Calculated properties

| crystal | symmetry | system | method | result |
|---|---|---|---|---|
| NaLuO2 | R-3m | - | PBEsol | reciprocal of the direction-averaged inverse hole effective mass 0.936 m0 |
| S4 Se3 Zn7 | R3m, #160 | (0001) plane strained biaxially by +1.6% | r2SCAN | reciprocal of the direction-averaged inverse hole effective mass 0.424 m0; E(ε) − E(0) 4.677 meV per atom; mean in-plane normal stress in the tension-positive convention 2.322 GPa |